First-principles data

According to PET-OMAD-S (machine-learned potential), In5PAsSb3 (Imm2, no. 44) (pressure: 1 GPa) has a V/N of 31 Å3/atom.

At the r²SCAN level, Mg2Zn3S4Se (R3m, no. 160) shows a V/N of 21 Å3/atom.